film of cubic PbTe (111) on orthorhombic BaSiO₃ (001) by r2SCAN+rVV10 -> work of separation 0.424 J/m^2, shortest interfacial contact distance 2.31 Å, dipole potential step across the interface 0.899 eV